Simulation summary

compound	case	functional	remark	result
amorphous indium gallium zinc oxide with an atomic ratio of In:Ga:Zn = 1:4:1	Ga atom (bonded to 5 O and 1 H; to 5 O without the defect; 1.65 Å from the defect) at interstitial H (charge -1; as H on metal; nearest metals Ga at 1.6 Å, Ga at 1.6 Å, Ga at 2.5 Å, Ga at 3.1 Å and Ga at 3.3 Å)	HSE06 on r2SCAN geometries	such values missed their lab check; a learned potential made the glass; usually not the lowest form at this charge; includes a lasting rearrangement of the glass	C_Q (e²qQ/h) of ⁷¹Ga 12.2 MHz
transition state of the gas-phase oxidative addition Ir(EtCp)(CO) + SiH2Cl2 → IrH(SiHCl2)(EtCp)(CO)	triplet path	ωB97X-D3(BJ)	-	magnitude of ν_imag 44 cm⁻¹; q_Hirshfeld (first reactant fragment) 0.20 e; integrated spin density on the atoms of reactant 1 1.80